DFT results

## a bilayer of GaSe-type GaInS2 (S-Ga-In-S from the bottom) on SnS2 in AbC AbbA stacking, sites lettered from the bottom, anions in capitals, strained to a common lattice
r2SCAN+rVV10 results
remark: not checked against measurements
valence band maximum relative to the vacuum above (at 0.28 of the way from Γ to K): -6.800 eV
share of the valence band maximum on layer 1 from the bottom: 8 %
share of the valence band maximum on layer 2 from the bottom: 92 %
conduction band minimum relative to the vacuum above (at M): -5.614 eV
share of the conduction band minimum on layer 1 from the bottom: 98 %
share of the conduction band minimum on layer 2 from the bottom: 2 %

## Ta(NMe2)5 adsorbed on fluorinated bixbyite In2O3(111), with 3.4 bridging F per nm², coverage 0.56 per nm², intact
r2SCAN+rVV10 results
remark: a bond of the surface opens
net Bader charge on the adsorbate: 0.32 e
vacuum level shift on adsorption: -1.22 eV

## a shorted capacitor of polar (Pca21) HfO2 (001) between Ta-ended TaC(111) electrodes, 8 cation planes thick, rock-salt TaC strained to fit the film, abrupt single-domain model, polarization counted from cubic fluorite
RPBE on r2SCAN+rVV10 geometries results
remark: not checked against measurements
out-of-plane electric field in the film (negative if it opposes the polarization): 4.6 MV/cm

## hydroxylated m-HfO2(-111) surface (OH coverage: 2.3 nm⁻² terminal, 2.3 nm⁻² bridging), band of the bend of OH bonded to Hf (one mode per cell) at the reacting site before the step O-H* + SiH3(NSi2H6) → O-SiH3* + disilazane, 1.3 nm² surface cell
r2SCAN+rVV10 results
remark: not checked against measurements
infrared intensity (per cell, field normal to the surface): 23 km/mol

## Pd_2 on β-Si3N4(10-10) (4.5 NH2 nm⁻² and 4.5 NH nm⁻²), no reaction with the surface
PBEsol results
remark: the same calculation in r2SCAN+rVV10 missed its lab check
energy of the heaped or upright form less the flat-lying form: 0.43 eV

## aqueous reaction in which HF breaks the Sn-O bond of the Sn(OH)3-OSn(OH)2CH3 cluster (a model for a tin-oxo metal oxide resist), microsolvated by 3 additional H2O, etchant at 1 M, associative route (new group binds the metal first), not the lowest identified
PBE0-D3(BJ)/SMD//B3LYP-D4 results
remark: this method missed its lab check; the metal has fewer neighbors than in many solids, so may react far more easily than its film; the metal may hold too few waters; ωB97M-V's barriers on metals are below measured ones; forms with a further bridge, which can be much lower, were left out
Gibbs energy barrier at 25 °C (largest rise from the reactants or any minimum reached first): 33.4 kJ/mol

## the reaction C2H6* → 2 CH3* on Mo/Si-terminated tetragonal MoSi2(110)
harmonic transition-state theory on RPBE//rev-vdW-DF2 results
log10 of the backward rate constant in s⁻¹ (300 °C, per site at unit coverages): -4.6
log10 of the reaction probability per collision from the gas (300 °C): -28.7

## OH-terminated α-cristobalite SiO2(101) with 4.9 single Si-OH groups per nm², band of the Si-O stretch of OH bonded to Si (mixed with the motion of the slab's own bonds; one mode per cell) at the reacting site before the step O-HfCl3* + H → O-HfCl2* + HCl (earlier: HfCl4 binds at O-H and loses Cl as HCl), 1.6 nm² surface cell
rev-vdW-DF2 results
remark: such values missed their lab check in r2SCAN+rVV10
harmonic wavenumber: 902 cm-1

## an O vacancy near the interface of Al2O3 on In-terminated InP(001), 0.7 Å into the amorphous Al2O3 from interface 2, the lower cation-terminated (001) face of InP against Al2O3, at a site bonded to 2 Al + 1 In
r²SCAN results
remark: one site in one model; a lower structure may be missing; the same calculation in HSE06 missed its lab check
effective correlation energy U (charge +1): -0.12 eV

## amorphous phase of La2Si2O7, one Kr atom, at one cell's bottleneck, in a ring of 5 La, 1 Si and 6 O atoms, centred 1.79 Å from the nearest atom of the undisturbed glass, closest contact Kr to O 2.61 Å
r2SCAN+rVV10 results
remark: not checked against measurements; a learned potential made the glass; bonds of the glass change; the energy may include a settling of the glass; a lower path may be missing
barrier to permeation (highest point of the easiest path through the glass, relative to the free gas): 3.72 eV
barrier to diffusion (highest point of the easiest path through the glass, relative to the lowest site): 3.35 eV
zero-point correction to the barrier to permeation: 0.02 eV

## N_O defect near the polar-face SiO2/4H-SiC interface, 0.9 Å into the amorphous SiO2 from interface 1, the Si face (0001) of 4H-SiC against SiO2, site bonded to 2 Si
TASK results
remark: one site in one model; the same calculation in HSE06 missed its lab check
transition level above valence band of 4H-SiC (0/-1): 0.61 eV

## H-free amorphous silicon oxycarbide (9% C) with one extra Ni atom, in the -1 charge state, mean over the most stable site of each cell
r²SCAN results
remark: the glass is a bond-switching model
Bader charge of Ni: 0.32 e
net spin moment: 1 μB

## amorphous Y2O3, reaction Y-O + HCl → Y-Cl + H-O of one molecule with one Y-O bond, mean over 3 typical bonds
rev-vdW-DF2 on r2SCAN+rVV10 geometries results
remark: the same calculation in r2SCAN+rVV10 missed its lab check on reaction energies; a learned potential made the glass; the search is unsure in glasses with a metal; at some sites the attacked bond doesn't fully break; at some sites it includes a lasting rearrangement of the glass
reaction energy (from the free gas and the empty glass, negative if favourable): -0.27 eV

## WSe2, struck Se lattice atom, 2H, bonded to 3 W, 150-atom periodic cell, 0 K, lattice optimised with r2SCAN+rVV10, PKA direction about 3° off a bond, pointed at that neighbour, 3° from the closest bond, 46° off the c axis, path 0.1 Å from the W atom lying 2.5 Å ahead
r2SCAN molecular dynamics results
remark: not checked against measurements; from the kinematics of one head-on collision with a free atom
minimum Xe ion energy to give the threshold recoil (for any lasting damage): 36.5 eV
minimum electron energy to give the threshold recoil (for any lasting damage): 721 keV

## WC-type TaN, substitutional Au on the Ta site complexed with a Ta-site vacancy (Au_Ta–V_Ta), most stable configuration on the diffusion path
r²SCAN results
remark: a rival form or path lies close; not checked against measurements
lowest principal value of the elastic dipole (positive if it expands the crystal): -18.1 eV
middle principal value of the elastic dipole (positive if it expands the crystal): 6.7 eV
highest principal value of the elastic dipole (positive if it expands the crystal): 7.3 eV

## initial intermediate in the aqueous NH3-mediated hydrolysis of the Si-N linkage in Si(NH2)(OH)2-N(SiH3)2 (a molecular model of silicon nitride), 3 further explicit waters, etchant at 1 mol/L, associative path; at this point: adduct
ωB97M-V/SMD//B3LYP-D4 results
Si-N Wiberg bond order (bond to the leaving group): 0.67
intrinsic atomic orbital charge on the central Si: 1.77 e
intrinsic atomic orbital charge on the leaving N: -1.32 e

## Al3Nb (I4/mmm, tetragonal), one added atom of niobium, on the Al sublattice, displacing the host Al, D0_22 type
r2SCAN + defect scattering theory results
remark: not checked against measurements; only the initial slope, as a whole at.% may add far less; less reliable, as a host atom has left its site; may not be converged with the cell's size
residual resistivity in the dilute limit (averaged over directions): 426 μΩ cm per at.%
residual resistivity in the dilute limit (along a): 440 μΩ cm per at.%
residual resistivity in the dilute limit (along c): 397 μΩ cm per at.%

## a-In-Zn-O (cation ratio In:Zn = 1:5), O atom (neighbours Zn at 1.94 Å (which has 5 O), Zn at 1.98 Å (5 O), Zn at 2.01 Å (4 O), In at 2.26 Å (6 O)), quenched structure 2, no defects, broadening of 1 eV, energy axis shifted so the ZnO peak matches experiment
r2SCAN with half a core hole results
remark: not checked against measurements; a learned potential made the glass
peak cross-section of the O K-edge absorption (1st of 2 peaks): 0.85 Mb
peak cross-section of the O K-edge absorption (2nd of 2 peaks): 1.08 Mb

## amorphous In-Ga-Zn oxide (In:Ga:Zn = 1:4:1), Ga atom (bonded to 5 O; 2.98 Å from the defect) at interstitial H (charge -1; as H on metal; nearest metals Ga at 1.6 Å, Zn at 1.8 Å, Ga at 2.8 Å, Ga at 2.9 Å and Ga at 3.0 Å)
r²SCAN results
remark: such values missed their lab check; a learned potential made the glass; usually not the lowest form at this charge
quadrupole coupling C_Q of ⁷¹Ga: -8.7 MHz
field-gradient asymmetry η: 0.89

## polar orthorhombic Hf0.5Zr0.5O2(111) thin film (space group Pca2_1) with platinum (111) top and bottom electrodes shorted together, 6 cation planes thick, ordered alloy, fcc Pt strained to fit the film, abrupt single-domain model, polarization counted from cubic fluorite, with Al in place of all the outermost cations and 1/2 O removed for each outermost cation at its top interface
PBEsol on r2SCAN+rVV10 geometries results
remark: not checked against measurements; an electrode reconstructed; an energy is sensitive to the k-mesh
energy difference between the polarities (polarized up minus down): 0.07 J/m²

## an O vacancy near the interface of orthorhombic HfO2(100) on amorphous SiO2, 3.0 Å into the orthorhombic HfO2 from interface 1, total charge 0, reaction: among the atoms of the O vacancy + H2, a step that breaks Hf-H and forms Hf-H and Hf-H
r²SCAN results
remark: one path at one site in one model; a more direct path may be much lower; the start was held apart, and is no minimum; a doubtful saddle; no saddle lies above both ends; not checked against measurements
forward barrier: 0.00 eV

## zircon (ZrSiO4), substitutional La on the Zr site complexed with interstitial H (La_Zr–H_i), charge +2, spin 1, about C1 symmetry, nucleus: Si with 4 O at 1.60 to 1.64 Å, 1.64 Å from the atom with the most spin
HSE06 results
remark: the defect's images may have set the spin's place
net spin on the atom (in its Voronoi cell): -0.015 electrons
net s spin on the atom (in its PAW sphere): -0.004 electrons
net p spin on the atom (in its PAW sphere): -0.010 electrons
net d spin on the atom (in its PAW sphere): -0.003 electrons

## Nb_2 on hydroxylated α-Al2O3(0001) (15.3 bridging OH nm⁻²), lowest-energy structure found, unreacted with the surface
rev-vdW-DF2 results
remark: the same calculation in r2SCAN+rVV10 missed its lab check; may include a change of the surface itself; rests on an intact structure that is metastable against reacting with the surface
binding energy per atom against isolated adatoms (positive if bound): 1.98 eV
energy to detach one atom as an isolated adatom: 3.96 eV
energy per atom relative to the bulk metal: 3.89 eV

## NiSi2 (Fm-3m, cubic), interstitial N (N_i), most favorable position, N surrounded by 2 Si and 1 Ni atoms, with respect to N in gaseous N2
PBEsol on rescaled r2SCAN geometries results
remark: not checked against measurements
solution energy (without zero-point energy): 1.41 eV
solution energy (with zero-point energy from r2SCAN): 1.44 eV